Computed values

- dissociation of Ru(TMM)(CO)* into Ru(CO)* and TMM* on Ru(0001), tmm: trimethylenemethane: optB88-vdW//rev-vdW-DF2 (remark: this method puts whole depositions too far uphill) surface reaction energy ΔE, each adsorbate in its own cell -0.03 eV
- OH-terminated amorphous Al<sub>2</sub>O<sub>3</sub> (7.2 OH nm⁻²), reaction SiH3Cl → SiH3* + Cl*, lateral cell area: 1.11 nm²: optB88-vdW//r²SCAN+rVV10 (remark: not checked against measurements; a product has no bond to the surface, and might desorb; one patch of a glass that a learned potential made; the slab has a lower form) reaction energy to the adsorbed products relative to the separated reactants (annealed surface) -1.07 eV
- the reaction SiH2I2* → SiH2I* + I* on Si-terminated CoSi2(111) precovered with 16.1 Si per nm², 1.12 nm² cell: RPBE//rev-vdW-DF2 (remark: not checked against measurements) surface reaction energy ΔE, each adsorbate in its own cell -0.95 eV
- CH<sub>2</sub>C(O)CHCCH(ads) → CH<sub>2</sub>CCHCCH(ads) + O(ads) on the Mo(110) surface: r²SCAN+rVV10//rev-vdW-DF2 (remark: not checked against measurements) surface reaction energy ΔE, each adsorbate in its own cell -1.43 eV